Computed values

In experiments on BaGeLi2S4 (I-42m), the band gap is 3.66 eV (tetragonal). When BaGeLi2S4 [I-42m, tetragonal] is calculated with r2SCAN + spin-orbit coupling, the r2SCAN gap with the coupling is 2.58 eV.

We ran r2SCAN + spin-orbit coupling on yttrium gold oxide (YAuO2) [R-3m, rhombohedral] and found that its r2SCAN gap with the coupling is 2.72 eV.

We ran r2SCAN + spin-orbit coupling on cesium phosphide (Cs3P7) [P41, tetragonal] and found that its r2SCAN gap with the coupling is 2.62 eV.

We ran r2SCAN + spin-orbit coupling on gamma0-Li2O4SiZn and found that its r2SCAN gap with the coupling is 4.57 eV.

We ran r2SCAN + spin-orbit coupling on Cs3Zr2P5S18 [Cc] and found that its r2SCAN gap with the coupling is 2.23 eV.

We ran r2SCAN + spin-orbit coupling on C2Cs3NaO6 [P-3m1, trigonal] and found that its r2SCAN gap with the coupling is 4.03 eV.

In experiments on Y2O3 (Ia-3), the band gap is 5.6 eV (approximate value). When Y2O3 [P21/m] is calculated with r2SCAN + spin-orbit coupling, the r2SCAN gap with the coupling is 4.19 eV.

When CH5NTeZn [Pbca, orthorhombic] is calculated with r2SCAN + spin-orbit coupling, the r2SCAN gap with the coupling is 3.16 eV.

We ran r2SCAN + spin-orbit coupling on C14H11ClN2O [P-1, triclinic] and found that its r2SCAN gap with the coupling is 3.24 eV.

We ran r2SCAN + spin-orbit coupling on In3PS3 [Pmn21, orthorhombic] and found that its r2SCAN gap with the coupling is 1.20 eV.

We ran r2SCAN + spin-orbit coupling on Cs2GeTe4Zn [I-42m, tetragonal] and found that its r2SCAN gap with the coupling is 0.64 eV.

We ran r2SCAN + spin-orbit coupling on Rb2NaBO3 [C2] and found that its r2SCAN gap with the coupling is 3.41 eV.

We ran r2SCAN + spin-orbit coupling on thorium tin chloride (ThSnCl6) [P-31c, trigonal] and found that its r2SCAN gap with the coupling is 3.24 eV.

We ran r2SCAN + spin-orbit coupling on FrRbAg2Te2 [P-3m1] and found that its r2SCAN gap with the coupling is 0.74 eV.

We ran r2SCAN + spin-orbit coupling on C16H13FN2O6 [P21, monoclinic] and found that its r2SCAN gap with the coupling is 3.69 eV.

We ran r2SCAN + spin-orbit coupling on AgAsCs2I6 [Fm-3m, cubic] and found that its r2SCAN gap with the coupling is 0.37 eV.

We ran r2SCAN + spin-orbit coupling on sodium barium strontium bromide (Na2BaSrBr6) [R3, rhombohedral] and found that its r2SCAN gap with the coupling is 5.02 eV.

We ran r2SCAN + spin-orbit coupling on rubidium calcium lead chloride (Rb3CaPb2Cl9) [P-3m1, trigonal] and found that its r2SCAN gap with the coupling is 2.76 eV.

When O2Si (amorphous, fused silica) is measured, the band gap is 9.0 eV (298 K). We ran r2SCAN + spin-orbit coupling on O2Si [C2/c, monoclinic] and found that its r2SCAN gap with the coupling is 6.43 eV.

When barium calcium selenide (Ba4CaSe5) [R-3m, rhombohedral] is calculated with r2SCAN + spin-orbit coupling, the r2SCAN gap with the coupling is 2.16 eV.

We ran r2SCAN + spin-orbit coupling on Au2O7Se2 [Pba2, orthorhombic] and found that its r2SCAN gap with the coupling is 1.72 eV.

We ran r2SCAN + spin-orbit coupling on SrGeAs2 [I-42d] and found that its r2SCAN gap with the coupling is 0.43 eV.

When AsAuS [Pca21, orthorhombic] is calculated with r2SCAN + spin-orbit coupling, the r2SCAN gap with the coupling is 0.52 eV.

When calcium bismuth gallium oxide (CaBiGaO4) [Cmcm, orthorhombic] is calculated with r2SCAN + spin-orbit coupling, the r2SCAN gap with the coupling is 1.75 eV.

We ran r2SCAN + spin-orbit coupling on strontium magnesium bromide (Sr2MgBr6) [P21/c, monoclinic] and found that its r2SCAN gap with the coupling is 5.09 eV.

We ran r2SCAN + spin-orbit coupling on CsKTiSeS2 [C2/m] and found that its r2SCAN gap with the coupling is 1.52 eV.

When strontium magnesium boride (SrMgB12) [P4/mmm, tetragonal] is calculated with r2SCAN + spin-orbit coupling, the r2SCAN gap with the coupling is 0.35 eV.

We ran r2SCAN + spin-orbit coupling on Cl5SbTl2 [C2, monoclinic] and found that its r2SCAN gap with the coupling is 2.45 eV.

We ran r2SCAN + spin-orbit coupling on LaYF6 [P42/m] and found that its r2SCAN gap with the coupling is 7.03 eV.

When Ca3Sn2S7 [Pbam] is calculated with r2SCAN + spin-orbit coupling, the r2SCAN gap with the coupling is 0.98 eV.

When Cs2TeO4 [Pnma] is calculated with r2SCAN + spin-orbit coupling, the r2SCAN gap with the coupling is 3.75 eV.

When potassium silver iridium chloride (K2AgIrCl6) [R-3, rhombohedral] is calculated with r2SCAN + spin-orbit coupling, the r2SCAN gap with the coupling is 1.38 eV.